optB88-vdW//rev-vdW-DF2 predicts that HfCpCl3 adsorbed on Si-terminated HfSi(210) (axes b < c < a) (remark: the same calculation in rev-vdW-DF2 missed its lab check on binding energies) has a Gibbs adsorption energy within the harmonic approximation at 200 °C and 10 Pa of -0.88 eV, a Gibbs adsorption energy within the harmonic approximation at 300 °C and 10 Pa of -0.57 eV and a Gibbs adsorption energy within the harmonic approximation at 400 °C and 10 Pa of -0.27 eV.
r2SCAN with half a core hole predicts that an O atom (neighbours Zn at 1.97 Å (which has 4 O), Zn at 1.97 Å (4 O), In at 2.20 Å (6 O), In at 2.37 Å (6 O)) in amorphous indium gallium zinc oxide with an atomic ratio of In:Ga:Zn = 1:3:6 (pristine, quenched model 6, 1 eV broadening, energies calibrated against the measured ZnO peak) (remark: not checked against measurements; a learned potential made the glass) has a peak absorption cross section at the oxygen K edge (1st peak out of 2) of 1.21 Mb and a cross section at the 2nd of 2 maxima in the O K-edge NEXAFS of 0.99 Mb.
DFT-LDA gives antipolar orthorhombic Pbca ZrO2 with a lanthanum cation fraction of 6.25% and a compensating oxygen-vacancy concentration of 1.56% of O sites (Zr30La2O63 SQS supercell, one configuration, matched to the polar phase's (111) plane at +1% biaxial strain, own lowest-energy orientation) (remark: not checked against measurements) a ΔE relative to the polar Pca2_1 film of -7.1 meV per formula unit.
G0W0@ωB97X-D3(BJ)//ωB97X-D3(BJ) gives gaseous NiCl2(PH3) (name: dichloro(phosphine)nickel) (remark: not checked against measurements) a vertical ionization energy from occupied level 13 (counted from the HOMO, degenerate levels as one) of 12.8 eV, a vertical ionization energy from occupied level 14 (counted from the HOMO, degenerate levels as one) of 12.9 eV, a vertical ionization energy from occupied level 15 (counted from the HOMO, degenerate levels as one) of 13.1 eV, a vertical ionization energy from occupied level 16 (counted from the HOMO, degenerate levels as one) of 13.8 eV, a vertical ionization energy from occupied level 17 (counted from the HOMO, degenerate levels as one) of 13.9 eV and a vertical ionization energy from occupied level 18 (counted from the HOMO, degenerate levels as one) of 14.3 eV.
transition-state theory with Eckart tunneling on ωB97M-V//ωB97X-D3(BJ) predicts that the exchange reaction Si(CH3)3(N(CH3)2) (g) + SiCl(CH3)3 (g) → SiCl(CH3)2(N(CH3)2) (g) + Si(CH3)4 (g) (remark: not checked against measurements) has a log10 per-collision reaction probability (HPL, 100 °C) of -36.5, a log10 per-collision reaction probability (HPL, 200 °C) of -30.1, a log10 per-collision reaction probability (HPL, 300 °C) of -26.0 and a log10 per-collision reaction probability (HPL, 400 °C) of -23.1.
r²SCAN gives the Cd_Ga–Ca_Ga center in hexagonal GaN (total magnetic moment 0 μB for q = 0 and 1 μB for q = -1) (remark: the spin is unsure; may be a broken-symmetry spin state; depends on the cell's size; such values missed their lab check) an energy released on relaxing charge state 0 from the equilibrium geometry of charge state -1 to its own of 0.16 eV, a Huang-Rhys parameter for charge state 0, from the relaxed geometry of charge state -1 of 2.2, an accepting-mode phonon energy ħΩ for charge state 0, along the 0/-1 configuration coordinate of 29 meV, an energy released on relaxing charge state -1 from the equilibrium geometry of charge state 0 to its own of 0.16 eV, a Huang-Rhys parameter for charge state -1, from the relaxed geometry of charge state 0 of 2.2 and an accepting-mode phonon energy ħΩ for charge state -1, along the 0/-1 configuration coordinate of 33 meV.
r2SCAN+rVV10//rev-vdW-DF2 gives N2H4* → NH2NH* + H* on EtCp-precovered Ir(111) (1.9 EtCp/nm²) (in-plane cell area 1.61 nm²) (remark: not checked against measurements) a reaction energy E_rxn, non-interacting separate adsorbates of -0.16 eV.
G0W0@ωB97X-D3(BJ)//ωB97X-D3(BJ) predicts that gaseous Hf(OtBu)3 (name: tris(tert-butoxo)hafnium) (remark: not checked against measurements) has a vertical ionization energy from occupied level 13 (counted from the HOMO, degenerate levels as one) of 18.4 eV, a vertical ionization energy from occupied level 14 (counted from the HOMO, degenerate levels as one) of 22.3 eV, a vertical ionization energy from occupied level 15 (counted from the HOMO, degenerate levels as one) of 24.5 eV, a vertical ionization energy from occupied level 16 (counted from the HOMO, degenerate levels as one) of 29.7 eV and a vertical ionization energy from occupied level 17 (counted from the HOMO, degenerate levels as one) of 39.1 eV.
RPBE//rev-vdW-DF2 gives the reaction NiN* → Ni* + N* on Al-terminated NiAl(100) an ETS − EIS, with the adsorbed reactant as initial state of 0.23 eV.
PBEsol on HSE06 geometries predicts that the V_In–N_O center in c-In2O3 (charge 0, spin 1, on the In site with 6 O at a mean 2.19 Å, about C1 symmetry, nucleus: In with 5 O at 2.13 to 2.17 Å and 1 N at 2.50 Å, 2.5 Å from the atom with the most spin) (remark: the isotropic part lacks core polarization) has an isotropic hyperfine coupling constant a_iso for ¹¹⁵In of 144 MHz and an anisotropic ¹¹⁵In hyperfine interaction constant b (A∥ = a + 2b) of 10.5 MHz.
rev-vdW-DF2 predicts that the band of the Ga-O stretch of O bonded to Ga and Hf (the higher in wavenumber of 2 such; one mode per cell) at the reacting site after the step Hf-O-H* + GaMe3 → Hf-O-GaMe2* + CH4 (earlier: HfCl4 binds at O-H and loses Cl as HCl, then H2O replaces the grafted group's Cl with OH, releasing HCl (three times)) on alpha-cristobalite SiO2 (101) surface carrying 4.9 × 10¹⁴ single silanols/cm² (in-plane cell area of 1.6 nm²) (remark: the product may have lower forms) has an average interatomic distance in the bonds that stretch of 1.938 Å.
rev-vdW-DF2 gives the reaction N2O* → NO* + N* on Rh(111) precovered with 3.0 CH2CHCH2 per nm² (1.01 nm² cell) (remark: this method missed its lab check on clean surfaces' barriers) an ETS − EIS, with the adsorbed reactant as initial state of 0.23 eV, an Ea,rev (from separately adsorbed products) of 2.03 eV, a transition-state energy referenced to the vapor-phase reactant of -0.51 eV and a change in apparent activation energy relative to the clean surface, both measured from the gas phase of -0.11 eV.
DD-PBE0 on HSE06 geometries predicts that the Zr_Hf–S_O center in monoclinic HfO2 (charge -1, spin 1/2, on the O site with 3 Hf at a mean 2.08 Å, about C1 symmetry, nucleus: Hf with 6 O at 2.04 to 2.34 Å and 1 S at 2.37 Å, 4.47 Å from the atom with the most spin) (remark: hardly checked against measurements for such a metal; the isotropic part lacks core polarization) has an isotropic component of the ¹⁷⁷Hf hyperfine tensor of 8.08 MHz and a dipolar ¹⁷⁷Hf hyperfine coupling constant T (A∥ = a_iso + 2T) of 0.44 MHz.
r²SCAN gives an added Al atom in NiSi2 (space group Fm-3m) (Si-site kick-out, with the displaced Si kept in the cell) (remark: not checked against measurements; a lower pair with a displaced host atom isn't counted; the real crystal may never be dilute in its defects) a defect formation energy relative to the lowest-energy Al site at the Ni-rich limit where a native defect becomes spontaneous of 4.55 eV, a defect formation energy relative to the lowest-energy Al site at the Si-rich limit where a native defect becomes spontaneous of 3.80 eV and a relative formation energy of Al (most stable site = 0) at chemical potentials midway between the two limits of 4.18 eV.
B3LYP-D4/C-PCM gives the intermediate in the aqueous oxidation of the Si-Si bond of SiHF-Si on an edge of a ten-atom cage cut from silicon and capped with H, as on a (100) face (a cluster model of silicon) by H2O2 with HF (3 further explicit waters, etchant at 1 mol/L, its parts already together, multistep oxidation; at this point: adduct) a Si-Si bond distance (bond to the leaving group) of 2.367 Å, a new Si–O bond length of 1.953 Å and an angle θ between the newly formed bond and the bond to the leaving group (LG) of 85 deg.
r2SCAN+rVV10//rev-vdW-DF2 predicts that the reaction Ru(PhEt)(chd)* → Ru(chd)* + PhEt* on Ru(10-15) precovered with 5.9 CO per nm² (1.69 nm² cell, PhEt: ethylbenzene, chd: 1,3-cyclohexadiene) (remark: the same calculation in rev-vdW-DF2 missed its lab check on clean surfaces' barriers; the clean surface's value is doubtful) has a change in apparent activation energy relative to the clean surface, both measured from the gas phase of 0.70 eV.